Calculated properties

Task: estimate the HSE06 hybrid DFT result for intermetallic Ca₂Rh₃Ni (R3̄m, #166) (uniaxial [11̄00] strain of -2%).
Answer: calculated band gap 0.00 eV

Q: What does HLE17 give for the copper titanium telluride Cu₄TiTe₄ (I4̄2m, #121)?
A: The calculated band gap is 1.12 eV.

Task: estimate the HISS result for the manganese magnesium selenide MnMg₃Se₄ (P4̄2m, #111).
Answer: calculated band gap 3.83 eV

Task: estimate the HSE06 hybrid DFT result for the potassium lithium copper bromide KLiCu₂Br₄ (I222, #23).
Answer: calculated band gap 3.45 eV